{"formula": "clean tungsten (110) surface", "case": "reaction Si(OH)(OtBu)3 → Si(OtBu)3* + OH* (Si(OH)(OtBu)3 = tris(tert-butoxy)(hydroxy)silane) at a full inhibitor layer of (dimethylamino)trimethylsilane (bound by SiMe3(NMe2) → SiC5H14N* + ½ H2; 2.0 per nm²), less one molecule per cell,, 1.48 nm² periodic slab, gas held at 10 Pa", "xc": "transition-state theory on rev-vdW-DF2//r2SCAN+rVV10", "remark": "not checked against measurements; the product can fall back, so it assumes a further step that takes 1 s; with estimated vibrations", "log10 of the net rate per site in s⁻¹, ignoring competing reactions (150 °C)": -6.3, "log10 of the net rate per site in s⁻¹, ignoring competing reactions (250 °C)": -8.1, "log10 of the net rate per site in s⁻¹, ignoring competing reactions (350 °C)": -9.5}
{"formula": "clean (100) surface of TiN", "case": "reaction MoO2Cl2 → MoO2Cl* + Cl* at a full inhibitor layer of CF3C2H4SH (bound by CF3C2H4SH → C3H4SF3* + ½ H2; 5.6 per nm²), 1.78 nm² periodic slab, gas held at 10 Pa", "xc": "transition-state theory on rev-vdW-DF2//r2SCAN+rVV10", "remark": "not checked against measurements; from a constrained structure, not a true saddle; its electronic state is in doubt; the final products' energy is unknown; the top may be a constrained point on the way into the layer; with estimated vibrations", "log10 of the net rate per site in s⁻¹, ignoring competing reactions (250 °C)": -37.3, "log10 of the net rate per site in s⁻¹, ignoring competing reactions (400 °C)": -29.4, "log10 of the net rate per site in s⁻¹, ignoring competing reactions (550 °C)": -24.3}
{"formula": "methylated amorphous SiO2 (a model of SiOCH), with 2.8 Si-CH3 and 1.4 OH per nm²", "case": "reaction O-[C3H9Si]* + Co(iPr-amd)2 → O-Co(iPr-amd)* + [C3H9Si]iPr-amd (Co(iPr-amd)2 = bis(N,N'-diisopropylacetamidinato)cobalt) at a full inhibitor layer of (dimethylamino)trimethylsilane (bound by SiMe3(NMe2) + H* → SiC3H9* + C2H7N; 0.7 per nm²), 1.45 nm² cell, gas at 10 Pa", "xc": "transition-state theory on rev-vdW-DF2//r2SCAN+rVV10", "remark": "not checked against measurements; one patch of a glass that a learned potential made; the slab may have a lower form; with estimated vibrations", "log10 of the net rate per site in s⁻¹, ignoring competing reactions (150 °C)": -25.5, "log10 of the net rate per site in s⁻¹, ignoring competing reactions (250 °C)": -21.5, "log10 of the net rate per site in s⁻¹, ignoring competing reactions (350 °C)": -18.8}
{"formula": "non-crystalline HfO₂ with 6.7 surface OH groups per square nanometer", "case": "reaction O-H* + Hf(NMe2)4 → O-Hf(NMe2)3* + HNMe2 (Hf(NMe2)4 = tetrakis(dimethylamido)hafnium) at a full inhibitor layer of 1-hexyne (bound by BuCCH + OH* → C6H9* + H2O; 5.0 per nm²), less one molecule per cell,, 1.19 nm² periodic slab, gas held at 10 Pa", "xc": "transition-state theory on r2SCAN+rVV10", "remark": "not checked against measurements; a surface atom is drawn up, over an unknown barrier; an unconfirmed saddle; one patch of a glass that a learned potential made; the separated products may be too high; with estimated vibrations", "log10 of the net rate per site in s⁻¹, ignoring competing reactions (150 °C)": -15.5, "log10 of the net rate per site in s⁻¹, ignoring competing reactions (250 °C)": -13.6, "log10 of the net rate per site in s⁻¹, ignoring competing reactions (350 °C)": -12.2}
{"formula": "bare Cu(100)", "case": "reaction [C4H9S]* + Ru(EtCp)2 → EtCp* + [C4H9S]Ru(EtCp) (Ru(EtCp)2 = bis(ethylcyclopentadienyl)ruthenium) at a full inhibitor layer of butanethiol (bound by BuSH → C4H9S* + ½ H2; 5.9 per nm²), 1.01 nm² cell, gas at 10 Pa", "xc": "transition-state theory on r2SCAN+rVV10", "remark": "not checked against measurements; a surface atom is drawn up, over an unknown barrier; an inhibitor lifts off the surface, over an unknown barrier; crowded by its periodic images; from a constrained structure, not a true saddle; the final products' energy is unknown; with estimated vibrations", "log10 of the net rate per site in s⁻¹, ignoring competing reactions (150 °C)": -56.1, "log10 of the net rate per site in s⁻¹, ignoring competing reactions (250 °C)": -45.5, "log10 of the net rate per site in s⁻¹, ignoring competing reactions (350 °C)": -38.3}
{"formula": "(2×2)-O/Ru(0001) with 1/4 ML of O at hcp sites", "case": "reaction HfCl4 → HfCl3* + Cl* at a full inhibitor layer of butanethiol (bound by BuSH → C4H9S* + ½ H2; 5.7 per nm²), less one molecule per cell,, 1.76 nm² periodic slab, gas held at 10 Pa", "xc": "transition-state theory on r2SCAN+rVV10", "remark": "not checked against measurements; from a constrained structure, not a true saddle; the inhibitors move aside, over an unknown barrier; the product can fall back, so it assumes a further step that takes 1 s; the reference layer relaxed to a lower form; the top may be a constrained point on the way into the layer; with estimated vibrations", "log10 of the net rate per site in s⁻¹, ignoring competing reactions (150 °C)": -5.5, "log10 of the net rate per site in s⁻¹, ignoring competing reactions (250 °C)": -5.6, "log10 of the net rate per site in s⁻¹, ignoring competing reactions (350 °C)": -6.7}
{"formula": "amorphous MoO3 with 4.1 OH per nm² (a model of molybdenum's native oxide), carrying the product of Ru(chd)(CO)3 → Ru(chd)(CO)2* + CO", "case": "reaction Ru(chd)(CO)2* + H2 → Ru(chd)(CO)2(H2) (which leaves the surface), 1.46 nm² periodic slab, gas held at 10 Pa", "xc": "transition-state theory on optB88-vdW//r2SCAN+rVV10", "remark": "not checked against measurements; a spin crossing wasn't calculated; its electronic state is in doubt; no saddle was found; one patch of a glass that a learned potential made; the barrier from the intact adsorbed state is unknown; the precursor's own reaction is doubtful", "log10 of the net rate per site in s⁻¹, ignoring competing reactions (150 °C)": -10.1, "log10 of the net rate per site in s⁻¹, ignoring competing reactions (250 °C)": -6.7, "log10 of the net rate per site in s⁻¹, ignoring competing reactions (350 °C)": -4.3, "log10 of the net rate per site in s⁻¹, ignoring competing reactions (450 °C)": -2.7}